DFT results

BaIn2O4 [P21/m, no. 11], O-site N (N_O), site multiplicity 2, Wyckoff letter e, coordinates 0.15 0.25 0.07
functional: hybrid DFT (HSE06)
remark: further charges may be stable
(3+/0) defect level above the top of the valence band: 1.29 eV
(3+/0) defect level below the bottom of the conduction band: 2.42 eV
(0/-) defect level above the top of the valence band: 1.70 eV
(0/-) defect level below the bottom of the conduction band: 2.00 eV

YBO2Se [Cmc21, no. 36], Y-site Mg (Mg_Y), under the most favorable growth conditions for the defect
functional: r2SCAN with HSE06 band edges
remark: further charges may be stable
defect formation energy with EF halfway between the VBM and CBM: 1.16 eV

Cd2OSe [I-42d], Cd vacancy, in the growth that favours it most
functional: r2SCAN with HSE06 band edges
remark: further charges may be stable
formation energy at the VBM for charge state +4: 0.34 eV
formation energy at the VBM for charge state +3: 0.78 eV
formation energy at the VBM for charge state +2: 0.68 eV
formation energy at the VBM for charge state 0: 2.15 eV
formation energy at the VBM for charge state -1: 3.35 eV
formation energy at the VBM for charge state -2: 4.39 eV

Ag6SiO4(SeO4) [I41/amd], Pr on Ag's site, site 8e at 0 0.25 0.11, in equilibrium with the phases into which the crystal would decompose
functional: r2SCAN with HSE06 band edges
remark: further charges may be stable
formation energy at the VBM for charge state +2: 1.90 eV